Calculated properties

Q: What does LAK ΔSCF on r2SCAN geometries give for an In atom (with a share of the trapped electrons; neighbours O at 2.09, 2.12, 2.18 and 2.25 Å; nearest metal In at 2.94 Å; 1.93 Å from the defect) at an O vacancy with one H 2.8 Å away (charge -1; as H on metal; the missing O was bonded to 3 In; the metals nearest to the vacant site are In at 1.5 Å, In at 1.9 Å, In at 2.3 Å, In at 2.8 Å and In at 3.4 Å) in indium zinc oxide (amorphous, 5 In per 1 Zn) (remark: not checked against measurements; a learned potential made the glass; metals trap two of the electrons, and in HSE06 such forms are almost never as stable as charge +1; without the cell's charged background, about 0.2 eV higher per unit of positive charge)?
A: The core-level In 3d binding-energy shift (relative to its element's mean in the defect-free film) is -0.26 eV.

Q: What does HSE06 give for a phosphorus-on-gallium antisite (PGa) in zinc-blende GaP (charge -1, spin 1/2, about C3v symmetry, nucleus: P with 3 P at 2.29 to 2.30 Å, part of the defect and with the most spin) (remark: the isotropic part lacks core polarization)?
A: The principal ³¹P hyperfine value (smallest in size) is 1895 MHz, the principal ³¹P hyperfine value (middle in size) is 1895 MHz and the principal ³¹P hyperfine value (largest in size) is 2196 MHz.

Task: estimate the rev-vdW-DF2 result for an ordered monolayer of the phosphonic acid C12H11O3P (R-PO(OH)2 → RPO3H* + ½ H2, R = biphenyl-4-yl) on bare Al(111) (4.15 molecules per nm², 2 per cell) (remark: not checked against measurements).
Answer: work function of the uncoated surface 4.24 eV

Task: estimate the binary-encounter-Bethe (BEB) theory on G0W0 levels//ωB97X-D3(BJ) result for gaseous RhS2 (name: rhodium disulfide) (remark: not checked against measurements; a ground state's spin is unsure; a species has a lower, rearranged form).
Answer: total electron-impact ionization cross section at 10 eV 0.347 Å², total electron-impact ionization cross section at 12 eV 1.54 Å², total electron-impact ionization cross section at 15 eV 3.85 Å², total electron-impact ionization cross section at 20 eV 7.00 Å², total electron-impact ionization cross section at 30 eV 10.9 Å² and total electron-impact ionization cross section at 50 eV 13.6 Å²

Task: estimate the r2SCAN ΔSCF result for an added Ti atom (bonded to 5 O at 1.85 to 2.01 Å and 1 N at 2.27 Å; 2.2 Å into the amorphous Al2O3 from the electrode's outer plane) at Ti on Al's site (2.2 Å into the amorphous Al2O3 from the electrode's outer plane) in a stack of metal-insulator-metal stack (amorphous Al<sub>2</sub>O<sub>3</sub>, TiN(001) electrodes, O excess of 5.2 atoms/nm²) (remark: atoms' shifts narrowly missed their lab check; one small model of the interface; the stack has a lower, rebuilt form; a final state screened by an electron from the metal, up to 1 eV under the poorly screened one).
Answer: core-level Ti 2p3/2 binding energy (from the Fermi level, calibrated to one measured line) 456.81 eV and core-level Ti 2p binding-energy shift (relative to the mean line inside the electrode without the defect) 1.78 eV

Q: What does HSE06 on r2SCAN geometries give for an In atom (bonded to 5 O at 2.06 to 2.33 Å) in amorphous In-Ga oxide (In:Ga = 1:5) (defect-free, quenched sample 7) (remark: such values missed their lab check, which had only other elements; a learned potential made the glass)?
A: The quadrupole coupling C_Q of ¹¹⁵In is 213 MHz.

Q: What does HSE06 ΔSCF on r2SCAN+rVV10 geometries give for a C atom (in C2F2; bonded to C and F, and to Si of the surface) of reacted hexafluorobutadiene (split into C2F3 (on N and Si), C2F2 (on N and Si) and F (on Si)) on pristine (0001) facet of β-phase Si<sub>3</sub>N<sub>4</sub> (adsorbate coverage of 0.67 per nm²) (remark: its lab check passed, but had no case like this; the surface is metastable, as it has a lower form; other products may be lower)?
A: The core-level C 1s binding energy (from the vacuum level of the adsorbate-free surface, calibrated to one measured line) is 291.43 eV.

Task: estimate the r2SCAN result for Ga on In's site next to Hf on In's site in bixbyite In2O3 (Ia-3) (charge +1, on the In site with 6 O at 2.18 Å and the In site with 6 O at 2.13 to 2.23 Å) (remark: such values missed their lab check, which had only other elements).
Answer: initial-state In 3d binding-energy shift from the perfect crystal (one atom 2.7 Å from the defect's centre) 0.40 eV, initial-state In 3d binding-energy shift from the perfect crystal (one atom 3.8 Å from the defect's centre) 0.28 eV, initial-state In 3d binding-energy shift from the perfect crystal (one atom 3.9 Å from the defect's centre) 0.46 eV, initial-state In 3d binding-energy shift from the perfect crystal (one atom 4.5 Å from the defect's centre) 0.22 eV, initial-state In 3d binding-energy shift from the perfect crystal (one atom 4.7 Å from the defect's centre) 0.23 eV and initial-state In 3d binding-energy shift from the perfect crystal (one atom 5.3 Å from the defect's centre) 0.42 eV

Task: estimate the HISS result for the indium–vacancy pair (VGe–InGe) in diamond-cubic Ge (spin magnetic moments of 1 and 0 μB in charge states -2 and -3, respectively) (remark: it has rearranged away from the named sites; such values missed their lab check).
Answer: vertical emission energy if radiative (electron capture at charge -2) 0.32 eV, vertical photoionization energy (electron release from charge -3) 0.38 eV, vertical emission energy if radiative (hole capture at charge -3) 0.68 eV and vertical photoionization energy (hole release from charge -2) 0.74 eV

Q: What does r2SCAN give for the H-O pair, with H interstitial and O substituting off-center for Ni, in NiAl (Pm-3m, No. 221) (CsCl-type structure, 108-site supercell, separation 2.47 Å, 2 shared host neighbours, H with 2 Ni and 2 Al neighbours, O with 4 Al and 1 Ni neighbours)?
A: The displacement of O off the lattice site is 1.18 Å.

Task: estimate the HISS result for an interstitial O atom near the interface of a HfO<sub>2</sub> layer on Si(001) (0.7 Å into the Si from interface 1, the upper (001) face of Si against HfO2, bonded to 2 Hf + 1 Si at charge 0, bonded to 3 Hf at charge -2) (remark: one site in one model; one charge is only metastable; includes a wider rearrangement of the stack; the defect moves or rebonds away from this site; not converged with the cell's size; its depth differs with its charge; the same calculation in HSE06 missed its lab check).
Answer: transition level above valence band of Si (0/-2) 1.87 eV

Task: estimate the LAK on r2SCAN geometries result for an O atom (bonded to 1 In, 1 Ga and 2 Zn; 2.92 Å from the defect) at an O vacancy holding one H (charge -1; as H on metal; the missing O was bonded to 1 In, 1 Ga and 1 Zn; nearest metals Ga at 1.7 Å, In at 2.2 Å, Zn at 2.4 Å, Zn at 3.1 Å and Zn at 3.2 Å) in amorphous In-Ga-Zn oxide (In:Ga:Zn = 1:1:2) (remark: such values missed their lab check; a learned potential made the glass; it may ionize in a larger cell; metals trap two of the electrons, and in HSE06 such forms are almost never as stable as charge +1; the sign means little, as η is near 1).
Answer: quadrupole coupling C_Q of ¹⁷O -3.15 MHz

Task: estimate the PBEsol result for perovskite-structured NaTaO<sub>3</sub> ((111) film biaxially strained by -2%, P21/c structure, pseudo-cubic cell with a ≤ b ≤ c, single domain, clamped at constant strain, 0 K) (remark: the same calculation in r2SCAN+rVV10 missed its lab check; the soft mode is very sensitive to the pseudopotentials).
Answer: permittivity between fields of ±1 MV/cm (normal to the film) 132, polarization induced by 1 MV/cm (normal to the film) 11.61 μC/cm² and energy density stored at 1 MV/cm (normal to the film) 5.53 J/cm³

Q: What does r2SCAN give for molybdenum substituting for hafnium (MoHf) in HfB<sub>2</sub> (P6/mmm, No. 191) (remark: not checked against measurements; may not be converged with the cell's size)?
A: The solution energy (against bulk Mo and bulk Hf) is 2.56 eV.

Task: estimate the r2SCAN result for S bound to the C vacancy in TaC (Fm-3m, No. 225) (remark: not checked against measurements; the small cell strains the interstitial, raising its energy).
Answer: log10 of the vacancies per host atom needed to trap half of the S (100 °C) -78.8, log10 of the vacancies per host atom needed to trap half of the S (400 °C) -43.3 and log10 of the vacancies per host atom needed to trap half of the S (800 °C) -26.9

Q: What does HSE06 give for regular Si-O bond near the a-Al<sub>2</sub>O<sub>3</sub>/a-SiO<sub>2</sub> interface (0.4 Å into the amorphous Al2O3 from interface 1, total charge 0, reaction: among the atoms of Si-O + a free H atom, a step that breaks Al-O, Al-O and Al-O and forms Al-O and O-H) (remark: one path at one site in one model; not checked against measurements)?
A: The energy of the initial state relative to the neutral site alone and a free H atom is 0.06 eV and the energy of the final state relative to the neutral site alone and a free H atom is 0.92 eV.